Computed values

Crystal & Space group & Case & Method & Remark & Result \\
\hline
orthorhombic Cr$_{2}$FeAl & Pmmm & -2.4% biaxial strain in the (001) plane & DFT (r2SCAN) & without LO-TO splitting & ω$_{max}$(Γ) 417 cm-1 \\
Au2InAl3 & P-4m2 & - & MACE-MPA-0 (machine-learned potential) & - & bulk modulus 85 GPa \\
BaAuAl2Ge & I4mm & - & DFT-PBEsol & without LO-TO splitting & ω$_{max}$(Γ) 281 cm-1 \\
monoclinic ZnHgO$_{2}$ & C2/c & - & DFT (r2SCAN) & doubtful & ε(0) 14.1 \\
monoclinic Sc$_{2}$Se$_{3}$ & P2$_{1}$/m & - & PET-OMat-S (machine-learned potential) & - & frequency of the lowest Γ-point optical mode (negative values denote imaginary frequencies) 57.60 cm-1; lattice thermal conductivity at room temperature, averaged over x, y and z 2.843 W m⁻¹ K⁻¹; mean phonon thermal conductivity κ$_{ph}$ at room temperature, excluding phonon-isotope scattering 2.873 W m⁻¹ K⁻¹ \\
CrP & I41md & - & DFT-PBEsol & without LO-TO splitting & ω$_{max}$(Γ) 450 cm-1 \\
MgCN2 & P63/mmc & at 1.5 GPa & DFT (r2SCAN) & - & theoretical bandgap 4.11 eV \\
trigonal TiSn$_{2}$O$_{6}$ & P$\bar{3}$1m & - & DFT (r2SCAN) & without LO-TO splitting & ω$_{max}$(Γ) 718 cm-1 \\
tetragonal CaAuZn$_{2}$Pb & I4mm & - & DFT-PBEsol & - & ΔH$_{f}$ -0.32 eV per atom \\
tetragonal Ba$_{3}$Sc$_{2}$Cu$_{2}$O$_{5}$Te$_{2}$ & I4/mmm & - & HISS & - & theoretical smallest direct gap 2.638 eV; hole eff. mass (directional harmonic avg.) 0.562 mₑ; modulus of rigidity (Hill average) 41.34 GPa; E$_{VRH}$ 106.2 GPa; C$_{11}$ 162.5 GPa; C$_{12}$ 74.65 GPa \\
trigonal Cd$_{4}$Hg$_{2}$STe$_{5}$ & P3m1 & - & DFT-PBEsol & - & cell volume per atom 32.7 Å³/atom \\
hexagonal Y$_{3}$Sc$_{3}$CuSi$_{2}$ & P$\bar{6}$2m & - & PET-MAD-S 1.6 (machine-learned potential) & - & ΔH$_{f}$ -0.53 eV per atom \\